{"compound": "unsupported 5-cation-layer (111) slab cleaved from ferroelectric o-ZrO₂ (Pca21)", "system": "polar axis along c, clean surfaces", "method": "r2SCAN+rVV10", "remark": "not checked against measurements", "mean cation–O bond length for 2-coordinate O on the negatively polarized surface [Å]": 2.00, "mean QTAIM charge of O coordinated by 2 cations at the negative-polarization surface [e]": -1.25, "mean cation–O bond length for 3-coordinate O on the negatively polarized surface [Å]": 2.15, "mean QTAIM charge of O coordinated by 3 cations at the negative-polarization surface [e]": -1.34, "mean cation–O bond length for 4-coordinate O on the negatively polarized surface [Å]": 2.21, "mean QTAIM charge of O coordinated by 4 cations at the negative-polarization surface [e]": -1.34}
{"compound": "antipolar Pbca HfO₂ (210) slab in vacuum (3 cation layers)", "system": "indexing cell: 10.0 × 5.2 × 5.0 Å, adsorbates: none", "method": "r2SCAN+rVV10", "remark": "not checked against measurements; it may have no barrier to the lower form; only metastable", "average bond length of 2-fold coordinated O at the surface with the lower vacuum level [Å]": 2.01, "mean Bader charge on O atoms coordinated by 2 cations on the lower-vacuum-level face [e]": -1.25, "average bond length of 3-fold coordinated O at the surface with the lower vacuum level [Å]": 2.11, "mean Bader charge on O atoms coordinated by 3 cations on the lower-vacuum-level face [e]": -1.31}
{"compound": "freestanding anatase-phase (I41/amd) TiO₂ nanosheet with (100) faces and 12 cation layers", "system": "bare surfaces", "method": "r2SCAN+rVV10", "remark": "not checked against measurements", "average bond length of 2-fold coordinated O at the surface with the lower vacuum level [Å]": 1.83, "mean Bader charge on O atoms coordinated by 2 cations on the lower-vacuum-level face [e]": -1.03, "average bond length of 3-fold coordinated O at the surface with the lower vacuum level [Å]": 2.00, "mean Bader charge on O atoms coordinated by 3 cations on the lower-vacuum-level face [e]": -1.25}
{"compound": "a free-standing (-111) film of 5 cation layers cut from monoclinic (P21/c) Hf0.5Zr0.5O2", "system": "Hf and Zr in alternate planes, at -3% biaxial strain, bare", "method": "r2SCAN+rVV10", "remark": "not checked against measurements", "average bond length of 2-fold coordinated O at the surface with the lower vacuum level [Å]": 1.96, "mean Bader charge on O atoms coordinated by 2 cations on the lower-vacuum-level face [e]": -1.21, "average bond length of 3-fold coordinated O at the surface with the lower vacuum level [Å]": 2.11, "mean Bader charge on O atoms coordinated by 3 cations on the lower-vacuum-level face [e]": -1.32, "average bond length of 4-fold coordinated O at the surface with the lower vacuum level [Å]": 2.16, "mean Bader charge on O atoms coordinated by 4 cations on the lower-vacuum-level face [e]": -1.35}
{"compound": "12-cation-layer free-standing (010) slab of C2/m θ-Al₂O₃", "system": "indexing cell: 11.8 × 2.9 × 5.6 Å, adsorbates: none", "method": "r2SCAN+rVV10", "remark": "not checked against measurements", "average bond length of 2-fold coordinated O at the surface with the lower vacuum level [Å]": 1.70, "mean Bader charge on O atoms coordinated by 2 cations on the lower-vacuum-level face [e]": -1.63, "average bond length of 3-fold coordinated O at the surface with the lower vacuum level [Å]": 1.85, "mean Bader charge on O atoms coordinated by 3 cations on the lower-vacuum-level face [e]": -1.66, "average bond length of 4-fold coordinated O at the surface with the lower vacuum level [Å]": 1.97, "mean Bader charge on O atoms coordinated by 4 cations on the lower-vacuum-level face [e]": -1.70}